DFT results

With r2SCAN+rVV10, we obtain for non-crystalline Ge<sub>0.14</sub>As<sub>0.26</sub>S<sub>0.6</sub> (remark: a learned potential made the glass; this method failed its lab check; its conductivities tend to be low) a κ<sub>AF</sub> at room temperature of 0.191 W/m-K and a thermal diffusivity at room temperature of 0.141 mm²/s.

Calculations on non-crystalline Si<sub>0.67</sub>La<sub>0.2</sub>Al<sub>0.13</sub>O<sub>1.84</sub> with r2SCAN+rVV10 (remark: a learned potential made the glass) yield a Cahill–Pohl κ<sub>min</sub> at room temperature of 0.92 W/m-K, a high-temperature amorphous limit of thermal conductivity (Cahill–Pohl) of 1.0 W/m-K, a compressional wave velocity of 5.14 km s⁻¹ and a transverse sound velocity of 2.91 km s⁻¹.